DFT results

- GaSiTe in R-3m, No. 166: r2SCAN+rVV10 largest phonon frequency in the Brillouin zone 463 cm^-1, phonon band center 199 cm^-1, Debye temp. (from avg. phonon frequency) 382 K, width of the widest forbidden frequency range between phonon bands 44 cm^-1, E_ZPE 37.0 meV per atom, specific heat at constant volume at 298 K 0.301 J/(g K)
- CsPrZnTe3 in Cmcm, No. 63: r2SCAN+rVV10 largest phonon frequency in the Brillouin zone 192 cm^-1, highest LO phonon frequency at Γ 192 cm^-1, phonon band center 93 cm^-1, Debye temp. (from avg. phonon frequency) 179 K, width of the widest forbidden frequency range between phonon bands 0 cm^-1, E_ZPE 17.3 meV per atom
- Cu2C2N3H2Cl2 in Imma, No. 74: DFT (r2SCAN) (remark: has imaginary modes; may be too low, without LO-TO splitting) largest phonon frequency in the Brillouin zone 3286 cm^-1
- Sr3GeO5 in P4/ncc, No. 130: DFT (r2SCAN) largest phonon frequency in the Brillouin zone 805 cm^-1, highest LO phonon frequency at Γ 805 cm^-1, phonon band center 293 cm^-1, Debye temp. (from avg. phonon frequency) 563 K, width of the widest forbidden frequency range between phonon bands 269 cm^-1, E_ZPE 54.6 meV per atom